DFT results

PBE+D3 gives neutral Si on the C site (site 2 of 3) in a sheet of C3 Pb1 Si3 Sn1 (relative to the pure elements, supercell of 32 atoms) (remark: doubtful: it includes the strain energy of another functional's geometry) a formation enthalpy of 2.60 eV.

DFT (PBEsol) gives S on the I site in a sheet of I1 Lu1 P1 Tl1 (11.1% S doping) an out-of-plane distance between the outermost atoms of 5.274 angstrom, a mean distance between the dopant and its 3 nearest neighbours of 2.588 angstrom and a per-atom area change ΔA/A0 of -1.507 %.

DFT (PBEsol) predicts that Ag2 As1 K4 Sb1 in #38 (remark: doubtful: it includes the strain energy of another functional's geometry) has a mixing enthalpy with respect to Cmcm K2AgAs and Cmcm K2AgSb of 2.994 meV atom⁻¹.

DFT (PBE) predicts that a neutral Ge vacancy (site 6 of 11) in Ge11 Si1 in #156 (cell size N_atoms = 48) has an average nearest-neighbor outward relaxation at the defect site of -0.183 angstrom and a largest atomic shift in the host crystal of 0.576 angstrom.

DFT (PBE) predicts that WTiO4 in Imm2 has a computed Eg of 0.00 eV.

PET-OMat-S (machine-learned potential) gives a neutral Hg vacancy in cubic perovskite CsHgCl3 (relative to the pure elements, supercell of 40 atoms) a formation enthalpy of 1.31 eV.

MACE-MPA-0 (machine-learned potential) gives Mn on the Co site in CaF2-type CoSi2 (1 out of 8) a substitutional energy of 0.93 eV.

DFT (PBEsol) gives a (110)-oriented film of Nb1 Pd1 Y1 (ca. 9 Å thick, outermost palladium exchanged for silver) a vacuum work function of 3.45 eV.